| compound | system | theory | remark | stable charge state at the a-ZrO2 VBM [e] | stable charge q with the Fermi energy at the amorphous ZrO2 conduction-band edge [e] |
|---|---|---|---|---|---|
| oxygen interstitial near the heterointerface of an amorphous ZrO2 film on amorphous Al2O3 | 1.2 Å into the amorphous Al2O3 layer from interface #2, charge-0 geometry bonded to 1 Al + 1 O + 1 Zr, charge--2 geometry bonded to 2 Al + 1 Zr | HISS | one site in one model; shallow levels aren't counted; the defect moves or rebonds away from this site; its depth differs with its charge | 0.00 | -2 |
| a-ZrO2/a-SiO2 interface with a nearby oxygen vacancy | d = 3.0 Å from interface 2 into a-ZrO2, local coordination 4 × Zr | HSE06 | one site in one model; shallow levels aren't counted; a lower structure may be missing | 2 | 0.00 |